Computed values

Q: What does PBEsol give for Sc3GaAlN5 [Imm2]?
A: The lowest optical phonon at the zone centre (negative if imaginary) is 81.64 cm⁻¹.